DFT results

orthorhombic Cu$_{4}$FeS$_{2}$Se$_{2}$ in Fmm2, orthorhombic; rMS-RPBEl (remark: doubtful: it includes the strain energy of another functional's geometry); enthalpy of mixing ΔH$_{mix}$ from the I$\bar{4}$2m end members FeCu$_{4}$S$_{4}$ and FeCu$_{4}$Se$_{4}$ 4.193 meV per atom